Simulation summary

* unsupported (001) nanosheet comprising 6 cationic layers of antipolar Pbca-HfO2, 10.0 × 5.2 × 5.0 Å cell setting, bare surfaces, 2 Hf replaced by La in the topmost cation layer and 1 O removed from the slab per 52 Å² cell: PBEsol on r²SCAN+rVV10 geometries (remark: the same calculation in r2SCAN+rVV10 missed its lab check) seg. energy w.r.t. mid-film (negative means favorable) -1.107 eV per La
* unsupported (001) nanosheet comprising 6 cationic layers of antipolar Pbca-ZrO2, hkl with respect to a = 10.1 Å, b = 5.3 Å, c = 5.1 Å, bare surfaces, 1 La on Zr sites and 1 interstitial H per 53 Å² supercell, dopants in the first cation layer: one-shot HSE06 on r²SCAN+rVV10 orbitals and geometries (remark: the same calculation in r2SCAN+rVV10 missed its lab check; includes a lasting rearrangement of the host; includes a rearrangement of a face with the dopants in the middle) seg. energy w.r.t. mid-film (negative means favorable) -2.500 eV per La